Q: What does HSE06 + SOC give for free carriers (electrons) in Ba2TiO4 (barium orthotitanate) (space group I4/mmm, tetragonal)?
A: The Seebeck coefficient S at T = 600 K and doping concentration 1e+18 cm⁻³ is -600 uV/K, the Seebeck coefficient S at T = 600 K and doping concentration 1e+19 cm⁻³ is -402 uV/K, the Seebeck coefficient S at T = 600 K and doping concentration 1e+20 cm⁻³ is -204 uV/K and the Seebeck coefficient S at T = 600 K and doping concentration 1e+21 cm⁻³ is -41 uV/K.

Task: estimate the HSE06 + SOC result for free carriers (electrons) in SrPdF6 (space group R-3, rhombohedral) (remark: The electrons are so heavy that they may hop rather than move in bands, which the calculation assumes).
Answer: Seebeck coefficient S at T = 600 K and doping concentration 1e+18 cm⁻³ -836 uV/K, Seebeck coefficient S at T = 600 K and doping concentration 1e+19 cm⁻³ -638 uV/K, Seebeck coefficient S at T = 600 K and doping concentration 1e+20 cm⁻³ -440 uV/K and Seebeck coefficient S at T = 600 K and doping concentration 1e+21 cm⁻³ -242 uV/K